First-principles data

At the optB88-vdW//rev-vdW-DF2 level, the reaction CCCC* → 2 C2* on Al-terminated θ-CuAl2(001) (remark: the same calculation in rev-vdW-DF2 missed its lab check; the surface itself rearranges) shows an activation barrier from the adsorbed reactant of 1.06 eV.

According to LAK on r2SCAN geometries, a Zn atom (bonded to 4 O; 3.82 Å from the defect) at interstitial H (charge -1; as a hydroxyl; nearest metals In at 2.6 Å, In at 2.6 Å, Ga at 2.7 Å, Zn at 2.8 Å and In at 3.1 Å) in amorphous In-Ga-Zn-O (In:Ga:Zn = 3:1:2) (remark: such values missed their lab check; a learned potential made the glass; it may ionize in a larger cell; metals trap two of the electrons, and in HSE06 such forms are almost never as stable as charge +1) has a quadrupole coupling C_Q of ⁶⁷Zn of 21.6 MHz.

At the r2SCAN+rVV10//rev-vdW-DF2 level, the elementary step CH$_3$CHCH* + * → CH$_3$CCH* + H* on NiSi$_2$(111) with Si termination (remark: the same calculation in rev-vdW-DF2 missed its lab check) shows an activation barrier from the adsorbed reactant of 1.47 eV.

According to PBEsol ΔSCF on r2SCAN+rVV10 geometries, a Si atom (in Cl3Si; bonded to 3 Cl, and to O of the surface) of reacted SiCl4 (split into Cl3Si (on Al and O) and Cl (on Al)) on clean α-Al$_2$O$_3$(0001) (coverage 0.73 per nm²) (remark: its lab check passed, but had no case like this; other products may be lower) has a core-level Si 2p3/2 binding energy (from the vacuum level of the adsorbate-free surface, calibrated to one measured line) of 108.69 eV.

According to PBE0-D3(BJ), gaseous ZnEtCl has a dipole moment of 2.74 D, a HOMO energy of -7.98 eV, a calculated HOMO-LUMO gap of 7.28 eV, a zero-point energy of 173.3 kJ/mol, a standard entropy at 298 K of 331 J/(mol K) and a harmonic wavenumber of the strongest infrared band of 3037 cm-1.

At the LC-ωPBE-D3(BJ)/SMD//B3LYP-D4 level, the reaction of HF with Si(OH)$_2$(OSiH$_3$)$_2$ in water to give H$_2$O and SiF(OH)(OSiH$_3$)$_2$ (undissociated molecules at 1 mol/L in pure water, no explicit solvent) (remark: checked against only a few measurements; the continuum hydrates HF too weakly) shows a Gibbs energy of reaction at 25 °C of -29.9 kJ/mol.

According to PBEsol on r2SCAN geometries, Ir substituting for Ta in amorphous Ta$_{36}$Si$_{14}$N$_{50}$ (mean over sites) (remark: not checked against measurements; a learned potential made the glass; some hops differ from the host atom's; only 1 site gave a value; sites were chosen for an easy hop of the host's atom) has a binding energy to a neighbouring Ta vacancy (positive if they attract) of -0.04 eV.

At the transition-state theory on rev-vdW-DF2//r2SCAN+rVV10 level, the reaction O-H* + MoOF4 → O-MoF4(OH)* on amorphous HfO2 with 6.7 OH per nm² (1.19 nm² cell, gas at 10 Pa) (remark: this method missed its lab check on sticking probabilities; a higher saddle may lie on the way; includes a rearrangement of the surface; one patch of a glass that a learned potential made; other bonds change too; the adsorbed molecule has a nearly broken bond; the saddle may be that of another motion; with estimated vibrations) shows a log10 of the rate constant of the reaction from the adsorbed state in s⁻¹ (250 °C) of 0.2.

At the LAK level, Al$_3$Ni$_5$ (space group Cmmm, orthorhombic) (with the a axis shorter than b) (remark: not checked against measurements) shows a Fermi surface area summed over both spins of 24.0 Å⁻², a mean Fermi velocity of 4.23 ×10⁵ m/s and a density of states at the Fermi level of 0.465 states/(eV atom).

At the harmonic transition-state theory on r2SCAN+rVV10//rev-vdW-DF2 level, the surface reaction Si$_2$H$_6$(ads) + Cl(ads) → SiH$_3$SiH$_2$(ads) + HCl(ads) on Rh(111) bearing 4.0 preadsorbed Cl per nm² (1.01 nm² cell) (remark: the same calculation in rev-vdW-DF2 missed its lab check on clean surfaces' barriers; an adsorbed state may be short-lived; a bond is so stretched that an adsorbate may be little more than its pieces; the path may rise further; only an estimate, as no saddle converged; the slab's lower magnetic state isn't used; further bonds break past the saddle) shows a log10 of the backward rate constant in s⁻¹ (300 °C, per site at unit coverages) of -10.1.

According to r2SCAN-D4//ωB97X-D3(BJ), gaseous Bi(OtBu) (name: (tert-butoxo)bismuth) (remark: the singlet is spin-contaminated, so the true gap is probably about twice this) has an electronic energy of the singlet relative to the triplet of 0.27 eV.

At the r2SCAN with semicore states level, an O atom (bonded to 3 In at 2.02 to 2.15 Å) in amorphous In-Ga-Zn-O (In:Ga:Zn = 5:1:3) (defect-free, quenched sample 3) (remark: such values missed their lab check; a learned potential made the glass) shows a quadrupole coupling C_Q of ¹⁷O of 4.76 MHz.

At the r2SCAN-D4//ωB97X-D3(BJ) level, gaseous Ga(iPr)3 (name: triisopropylgallium) (remark: this method's mean absolute error is over its lab check's limit) shows a vertical ionization energy of 7.82 eV.

According to r2SCAN-D4/SMD//B3LYP-D4 with no outer waters and a literature proton hydration energy, the aqueous equilibrium [TaO(OH)3(H2O)2] + H3P2O7⁻ + H⁺ ⇌ [Ta(H2P2O7)(OH)3(H2O)] + 2 H2O (ligand, in any protonation state: pyrophosphate) (remark: not checked against measurements, and ωB97M-V/SMD's mean absolute error on binding constants is 8.1 log units) has a log10 of the equilibrium constant at 25 °C of 15.6.

According to DD-r2SCAN, Rh on Zr's site in monoclinic ZrO2 (space group P21/c) (net spin 1 μB at charge -2 and 0 μB at charge -3) (remark: one charge is never the lowest (negative U)) has a transition level above valence band (-2/-3) of 4.52 eV and a transition level below conduction band (-2/-3) of 1.49 eV.

At the ωB97M-V//ωB97X-D3(BJ) level, the gas-phase dissociation InMe2(O2CH)⁺ → InMe(O2CH)⁺ + CH3 (remark: not checked against measurements) shows a dissociation energy at 0 K of 0.68 eV.